Computed values

Task: estimate the r2SCAN+rVV10 result for Sr2CuHfSe5 (#36).
Answer: formation energy -1.6 eV/atom

Task: estimate the DFT (r2SCAN) result for Sc2Cu3Ga4 (#64).
Answer: formation energy -0.4 eV/atom

Task: estimate the r2SCAN+rVV10 result for La6Ge2AsS3 (#12).
Answer: formation energy -1.9 eV/atom

Q: What does r2SCAN+rVV10 give for Rb2YP2S7 (C2)?
A: The formation energy is -1.2 eV/atom.